DFT results

Formula  Space group  Theory  Result
YbBi2O4Cl  P4/mmm  r2SCAN  pressure derivative of the band gap 7.6 meV/GPa; calculated derivative of the band gap with respect to ln V -0.54 eV; calculated direct band gap deformation potential ∂Eg,dir/∂ln V -0.58 eV; log-log slope of magnetic moment versus volume -0.05; bulk modulus 70.8 GPa
BaAg3F6  Cmmm  r2SCAN  pressure derivative of the band gap -40.4 meV/GPa; calculated derivative of the band gap with respect to ln V 2.07 eV; calculated direct band gap deformation potential ∂Eg,dir/∂ln V 1.74 eV; log-log slope of magnetic moment versus volume 1.15; bulk modulus 51.2 GPa
Ba2InTiS5  Cmc21  r²SCAN+rVV10  pressure derivative of the band gap -19.6 meV/GPa; calculated derivative of the band gap with respect to ln V 0.95 eV; calculated direct band gap deformation potential ∂Eg,dir/∂ln V 0.79 eV; log-log slope of magnetic moment versus volume 0.19; bulk modulus 48.4 GPa
triclinic H3BO3  P-1  r²SCAN+rVV10  pressure derivative of the band gap 149 meV/GPa; calculated derivative of the band gap with respect to ln V -2.15 eV; calculated direct band gap deformation potential ∂Eg,dir/∂ln V -1.73 eV; bulk modulus 14.4 GPa